DFT results

[r2SCAN meta-GGA] IrPt3Sb8 (space group R-3): near-Fermi-level density of states (DOS, window half-width ≈ 0.4 eV) = 0.374 states/eV per atom
[r2SCAN+rVV10] Pd9AgSn2 (space group P4/mmm): near-Fermi-level density of states (DOS, window half-width ≈ 0.4 eV) = 0.707 states/eV per atom
[r2SCAN meta-GGA] PrBi2O4I (space group P4/mmm): near-Fermi-level density of states (DOS, window half-width ≈ 0.4 eV) = 0.311 states/eV per atom, spin polarisation near the Fermi level = 97.79 %, largest local spin magnetic moment μ_spin = 1.828 μ_B
[MS0] YMnCo4 (space group F-43m), Fe substituting for Mn, 1 in 4: near-Fermi-level density of states (DOS, window half-width ≈ 0.4 eV) = 0.706 states/eV per atom, spin polarisation near the Fermi level = -54.04 %, net spin magnetic moment per cell = 38.35 μ_B, largest local spin magnetic moment μ_spin = 3.954 μ_B
[r2SCAN+D3(BJ)] LuPo (space group Fm-3m): near-Fermi-level density of states (DOS, window half-width ≈ 0.4 eV) = 0.648 states/eV per atom
[GGA-PBEsol] Ru5Pt (space group P-62m), point defect V_Ru (q = 0) (next to 2 Pt and 10 Ru), supercell size: 36 atoms: near-Fermi-level density of states (DOS, window half-width ≈ 0.4 eV) = 0.936 states/eV per atom
[r2SCAN+SOC] Ta2MoSe4Te2 (space group P3m1), point defect Cl_Te (site 2 of 2), 1 in every 8 substituted (remark: doubtful: the cells may differ in a second way, such as a distortion that only some of them made, so their differences needn't come from the stated change): near-Fermi-level density of states (DOS, window half-width ≈ 0.4 eV) = 0.506 states/eV per atom
[r2SCAN meta-GGA] pentacopper silicide (Cu5Si) (space group Cm), point defect Si_Cu (q = 0) (site 3 of 5), supercell size: 36 atoms: near-Fermi-level density of states (DOS, window half-width ≈ 0.4 eV) = 0.276 states/eV per atom